First-principles data

PBEsol+D3 gives a sheet of Bi4SeTe5 (+2% uniaxial strain along a shortest lattice vector, other dimensions held) a calculated band-gap energy of 0.83 eV.
GW (G0W0@PBEsol) gives Ca1 Mo1 O6 Pb2 in Fm-3m, cubic (on the lattice of Ba2CaMoO6) a calculated band-gap energy of 2.14 eV.